First-principles data

Cu2SrAs2 in #129, face: (0 0 1) by a learned potential, on slabs that it relaxed and DFT didn't -> Wulff-averaged surface energy from slabs optimized by a machine learning interatomic potential without DFT relaxation 0.95 J/m2, area fraction of the dominant facet family in the Wulff shape (MLIP-relaxed slabs, no DFT relaxation) 39 %, flatness of the equilibrium crystal shape from slabs relaxed with a machine-learning potential rather than DFT 1, equilibrium morphology elongation (slabs optimised with an ML potential, not with DFT) 1.05, equilibrium morphology sphericity (slabs optimised by ML potential, not by DFT) 0.96, area fraction of {001} facets in the Wulff shape (MLIP-relaxed slabs, no DFT relaxation) 4 %